Computed values

crystal	space group	system	theory	⁶⁷Zn quadrupolar coupling constant CQ [MHz]	N↑ − N↓ in the atom's Voronoi cell [electrons]
wurtzite gallium(III) nitride	No. 186	Sc(Ga)–Zn(Ga) complex, charge 0, spin 1/2, about Cs symmetry, nucleus: Zn with 4 N at 1.97 to 2.22 Å, part of the defect, 2.22 Å from the atom with the most spin	r2SCAN on HSE06 geometries	41.2	0.036